amorphous form of InGaZnO4, O atom (neighbours Ga at 1.82 Å (which has 4 O), Zn at 1.91 Å (4 O), In at 2.27 Å (6 O); 1.47 Å from the defect) at an O vacancy (charge +2; the missing O was bonded to 1 In and 2 Ga; nearest metals Ga at 1.9 Å, Ga at 2.2 Å, In at 2.3 Å, Zn at 2.8 Å and Zn at 2.9 Å), broadening width 1 eV, energies corrected to reproduce the experimental peak in ZnO by r²SCAN with half a core hole (remark: not checked against measurements; a learned potential made the glass) → absolute height of the 1st of 3 peaks in the oxygen K-edge absorption spectrum 1.06 Mb, absolute height of the 2nd of 3 peaks in the oxygen K-edge absorption spectrum 1.09 Mb, maximum cross-section of the 3rd of 3 peaks in the O K-edge absorption spectrum 0.66 Mb